Calculations on Rb2CaZn2S4 [No. 12] with DFT-PBEsol yield a formation energy of -1.3 eV/atom.
Calculations on KLaTi2O6 [No. 123] with DFT-PBEsol yield a formation energy of -3.2 eV/atom.
Calculations on HfZrPtTe6 [No. 156] with rev-vdW-DF2 yield a formation energy of -0.7 eV/atom.
Calculations on CuMn2NbO6 [R3] with vdW-DF-cx (remark: doubtful: it includes the strain energy of another functional's geometry) yield a formation energy of -2.0 eV/atom.
Calculations on Co4CuAl5 [No. 123] with DFT-PBEsol yield a formation energy of -0.5 eV/atom.
With DFT-PBEsol, we obtain for NaAuCl4 [No. 14] a formation energy of -0.9 eV/atom.
Calculations on Mn5InAl4 [P4/mmm] with BLYP (remark: doubtful: it includes the strain energy of another functional's geometry) yield a formation energy of -0.1 eV/atom.
Calculations on CsCl-type MgLa with BLYP yield a formation energy of -0.1 eV/atom. Measurements on it find a formation enthalpy of -24.3 kJ/mol, or -0.126 eV/atom (β-brass type, 292 K).
With SevenNet-0+D3(BJ) (machine-learned potential), we obtain for ZnGa2AsPO7 [No. 146] a formation energy of -1.6 eV/atom.
Calculations on Cu2HgSnTe4 [No. 40] with DFT-PBEsol yield a formation energy of -0.1 eV/atom.
With DFT (r2SCAN), we obtain for LaMn2Si2N [No. 65] (remark: doubtful: it includes the strain energy of another functional's geometry) a formation energy of -0.6 eV/atom.
Calculations on Pd2AuIn [No. 123] with DFT (r2SCAN) yield a formation energy of -0.5 eV/atom.